DFT results

| Formula | Symmetry | Case | Theory | Remark | Result | measured |
|---|---|---|---|---|---|---|
| ordered BaMg0.5Cd0.5ZnSe3 | C2/m, #12 | +1.6% biaxial (010) strain at constant perpendicular cell length | DFT-r2SCAN | - | lowest zone-centre optic mode frequency (negative when imaginary) 37.74 1/cm; ε_∞ (isotropic average) 5.904; n_avg (long-wavelength limit, mean over directions) 2.430 | - |
| ordered ScGe0.5Sn0.5O3 | R3, #146 | - | DFT-r2SCAN | - | ε(0) 42.9 | - |
| Ca2AsPS6 | R3, #146 | (0001) plane strained biaxially by -1% | HSE06+D3 | without LO-TO splitting | highest-frequency Γ mode without LO–TO splitting 590 1/cm | - |
| V3Zn6Al2Ga | C2/m, #12 | - | HISS | - | calculated bandgap 0.00 eV | - |
| ordered ZnSe0.25S0.5Te0.25 | I-4, #82 | (100) plane strained biaxially by -1% | DFT-r2SCAN | - | ε(0) 9.5 | - |
| Ca3Li2Zn2P4 | P-3m1, #164 | - | DFT-PBEsol | - | volume per atom 18.6 A^3/atom | - |
| ZnS | P3m1, #156 | - | HISS | - | calculated min. direct gap 3.962 eV | ZnS (zincblende, F-43m): band gap 3.66 eV (300 K, direct) |
| PdNi8 | I4/mmm | - | DFT-PBEsol | - | calculated bandgap 0.00 eV | - |
| CrCuTe4 | P2/m | on the lattice of CrAuTe4 | PBEsol+SOC | - | density of states within about 0.2 eV of the Fermi energy 0.390 states/eV per atom; largest atomic spin magnetic moment 2.965 Bohr magnetons; maximum absolute local orbital moment 0.003 Bohr magnetons | - |
| MgLa2 | C2/c | - | DFT-HSE06 | - | density of states within about 0.2 eV of the Fermi energy 0.889 states/eV per atom | - |
| Na2YScSe2S2 | P2/m, #10 | - | DFT (LDA) | doubtful | m_e* 0.54 mₑ | - |
| ordered GeS0.25Te0.75 | C2/m, #12 | - | DFT-PBEsol | doubtful: the gap is so narrow that the bands may be inverted | hole conductivity effective mass (directional harmonic mean) 0.113 mₑ | - |